Computed values

Task: estimate the PET-MAD-S 1.6 (machine-learned potential) result for YScAu2Sn2 (space group P3m1).
Answer: energy of formation -0.83 eV per atom

Task: estimate the PBEsol result for LaNbP2 (space group R-3m).
Answer: bulk modulus 123 GPa

Q: What does PBEsol give for Ga2GeO (space group I-42d)?
A: The energy of formation is -0.59 eV per atom.

Task: estimate the PBEsol result for a nanosheet of SnPbSe2 (remark: doubtful).
Answer: electron affinity 4.16 eV

Task: estimate the LDA result for a nanosheet of InCl3 (remark: doubtful).
Answer: hole mass (harmonic mean over directions) 1.302 m_e

Q: What does PBEsol give for MgCu2SiS2TeSe (space group Cm) (Cm-ordered, unlike-pair fraction 50%)?
A: The energy of formation is -0.44 eV per atom.

Task: estimate the LDA result for rock-salt HgS (remark: doubtful).
Answer: shear modulus (Hill average) 24.33 GPa, Young's modulus (Hill average) 67.05 GPa, Poisson's ratio (Hill average) 0.378, longitudinal speed of sound in a polycrystal 3.558 km/s, transverse speed of sound in a polycrystal 1.576 km/s and elastic Debye temperature 196.0 K
Experiment gives HgS (cinnabar, P3121) a longitudinal speed of sound of 2.4 km/s and a transverse speed of sound of 1.27 km/s. Experiment gives HgS (phase not stated) a Debye temperature of 152 K (calorimetric, extrapolated to 0 K).

Task: estimate the HSE06 result for Ca4TiN4 (space group P-1) (-1% uniaxial deformation along [001]).
Answer: theoretical band gap 2.50 eV